1. Li2ZrMoO6 [R3, no. 146]: Meep, on r²SCAN+U with the gap of HSE06 wire grid polarizer contrast ratio at 248 nm 45.4 dB, wire grid polarizer transmission (248 nm) 38 %
2. Bi3Re3O11 [Pn-3, no. 201], gap: HSE06, wavelength: 248, period: 100, width: 30, height: 150: Meep, on r²SCAN wire grid polarizer contrast ratio at 248 nm 32.2 dB, wire grid polarizer transmission (248 nm) 45 %
3. LiBa2GaP2S [I-4m2]: Meep, on r²SCAN with the gap of HSE06 wire grid polarizer contrast ratio at 248 nm 46.8 dB, wire grid polarizer transmission (248 nm) 39 %
4. NiPtO3 [R3c, no. 161]: Meep, on r²SCAN+U with the gap of HSE06 wire grid polarizer contrast ratio at 248 nm 40.2 dB, wire grid polarizer transmission (248 nm) 43 %
5. Re5Al3 [P4/mmm]: Meep, on r²SCAN wire grid polarizer contrast ratio at 248 nm 33.4 dB, wire grid polarizer transmission (248 nm) 48 %
6. Ba4Pb3Ti4Nb4O24 [P-42m, no. 111]: Meep, on r²SCAN wire grid polarizer contrast ratio at 248 nm 42.7 dB, wire grid polarizer transmission (248 nm) 41 %
7. AlVO4 [P-1, no. 2], gap: HSE06, wavelength: 248, period: 100, width: 30, height: 150: Meep, on r²SCAN with the gap of HSE06 wire grid polarizer contrast ratio at 248 nm 30.2 dB, wire grid polarizer transmission (248 nm) 45 %
8. Bi6O6TeCl4 [I4/mmm, no. 139]: Meep, on r²SCAN with the gap of HSE06 wire grid polarizer contrast ratio at 248 nm 47.7 dB, wire grid polarizer transmission (248 nm) 40 %
9. Mg3CdO4 [Pmn21]: Meep, on r²SCAN with the gap of HSE06 wire grid polarizer contrast ratio at 248 nm 4.8 dB, wire grid polarizer transmission (248 nm) 77 %
10. ThIr2CdBi2 [P-4m2, no. 115]: Meep, on r²SCAN+rVV10 wire grid polarizer contrast ratio at 248 nm 35.0 dB, wire grid polarizer transmission (248 nm) 45 %
11. baddeleyite-type NbON: Meep, on r²SCAN with the gap of HSE06 wire grid polarizer contrast ratio at 248 nm 44.4 dB, wire grid polarizer transmission (248 nm) 38 %
12. Mg4Ru3OsB16 [Pm, no. 6]: Meep, on r²SCAN wire grid polarizer contrast ratio at 248 nm 37.4 dB, wire grid polarizer transmission (248 nm) 43 %
13. BaOsIrB2 [I-4m2]: Meep, on r²SCAN wire grid polarizer contrast ratio at 248 nm 47.5 dB, wire grid polarizer transmission (248 nm) 42 %
14. tetragonal BiOI, gap: HSE06, wavelength: 248, period: 100, width: 30, height: 150: Meep, on r²SCAN with the gap of HSE06 wire grid polarizer contrast ratio at 248 nm 45.9 dB, wire grid polarizer transmission (248 nm) 32 %
15. Al3Te5 [P21], gap: G0W0, wavelength: 248, period: 100, width: 30, height: 150: Meep, on r²SCAN with the gap of G₀W₀@r²SCAN wire grid polarizer contrast ratio at 248 nm 44.8 dB, wire grid polarizer transmission (248 nm) 35 %
16. BiAuO2 [P21/m, no. 11]: Meep, on r²SCAN with the gap of HSE06 wire grid polarizer contrast ratio at 248 nm 45.2 dB, wire grid polarizer transmission (248 nm) 42 %
17. TiS2 [R-3m]: Meep, on r²SCAN+D4 with the gap of HSE06 wire grid polarizer contrast ratio at 248 nm 39.1 dB, wire grid polarizer transmission (248 nm) 42 %
18. Sm2Au9Al3 [C2/c, no. 15]: Meep, on r²SCAN wire grid polarizer contrast ratio at 248 nm 23.2 dB, wire grid polarizer transmission (248 nm) 45 %
19. MgZr4N6 [C2/m, no. 12], gap: HSE06, wavelength: 248, period: 100, width: 30, height: 150: Meep, on PBEsol with the gap of HSE06 wire grid polarizer contrast ratio at 248 nm 60.9 dB, wire grid polarizer transmission (248 nm) 41 %
20. Pt5P5HS5Cl2 [Cc, no. 9]: Meep, on r²SCAN with the gap of HSE06 wire grid polarizer contrast ratio at 248 nm 53.1 dB
21. Ta3Pd2Se [P4/nmm]: Meep, on r²SCAN wire grid polarizer contrast ratio at 248 nm 33.7 dB, wire grid polarizer transmission (248 nm) 46 %
22. Bi2ZrO4S [P4/mmm]: Meep, on r²SCAN with the gap of HSE06 wire grid polarizer contrast ratio at 248 nm 43.9 dB, wire grid polarizer transmission (248 nm) 35 %
23. pyrochlore Bi2Rh2O7: Meep, on r²SCAN wire grid polarizer contrast ratio at 248 nm 43.8 dB, wire grid polarizer transmission (248 nm) 40 %
24. Ba2Ta5Nb10O32 [P1, no. 1]: Meep, on r²SCAN wire grid polarizer contrast ratio at 248 nm 40.3 dB, wire grid polarizer transmission (248 nm) 39 %
25. LiZnTiVN4 [I-4, no. 82]: Meep, on r²SCAN with the gap of HSE06 wire grid polarizer contrast ratio at 248 nm 49.5 dB, wire grid polarizer transmission (248 nm) 40 %
26. Au5Sn6 [C2/m, no. 12]: Meep, on r²SCAN wire grid polarizer contrast ratio at 248 nm 13.3 dB, wire grid polarizer transmission (248 nm) 41 %
27. AlB2-type VB2: Meep, on r²SCAN+rVV10 wire grid polarizer contrast ratio at 248 nm 28.8 dB, wire grid polarizer transmission (248 nm) 44 %
28. zinc-blende ZnTe, gap: own, wavelength: 248, period: 100, width: 30, height: 150: Meep, on r²SCAN with the gap of VASP's r²SCAN wire grid polarizer contrast ratio at 248 nm 37.3 dB, wire grid polarizer transmission (248 nm) 46 %
29. Pb6ZrO8 [I4/mmm]: Meep, on r²SCAN with the gap of HSE06 wire grid polarizer contrast ratio at 248 nm 48.8 dB, wire grid polarizer transmission (248 nm) 39 %
30. LiCuIn2Te4 [I-4, no. 82]: Meep, on r²SCAN with the gap of HSE06 wire grid polarizer contrast ratio at 248 nm 40.0 dB, wire grid polarizer transmission (248 nm) 43 %
31. CaLaAgSeS2 [Pnma], gap: HSE06, wavelength: 248, period: 100, width: 27, height: 150: Meep, on r²SCAN with the gap of HSE06 wire grid polarizer contrast ratio at 248 nm 49.5 dB, wire grid polarizer transmission (248 nm) 50 %
32. Na16In4SnTe12 [I23, no. 197]: Meep, on r²SCAN with the gap of HSE06 wire grid polarizer contrast ratio at 248 nm 38.8 dB, wire grid polarizer transmission (248 nm) 43 %